Calculated properties

Tl2GaCrF6 (Pmmn) by r²SCAN+U -> site moments (Cr) 2.39 μB